{"formula": "complex of one oxygen vacancy and added NH near the boundary between an amorphous SiO2 film and the underlying amorphous InGaZnO4 (atomistic model 2)", "case": "1.3 Å into the amorphous InGaZnO4 from interface 2", "xc": "HSE06 hybrid DFT", "remark": "one site in one model; a lower structure may be missing; includes a wider rearrangement of the stack; its depth differs with its charge; not checked against measurements", "binding energy (positive if bound) relative to a free NH radical (charge +2 before and after) [eV]": 1.64}